Computed values

[MS2] AlGaSTeSe (space group P1) (remark: doubtful: it includes the strain energy of another functional's geometry): mixing energy relative to GaAlSSe2 and GaAlSTe2 in the Cc structure = 8.767 meV per atom